DFT results

NbIrCo [P6_3/mmc], +2.4% [11-20] uniaxial strain by MS-PBEl => theoretical band gap 0.0 eV
SiMoO5 [C2/c] by HSE06 hybrid DFT => formation energy per atom -2.2 eV per atom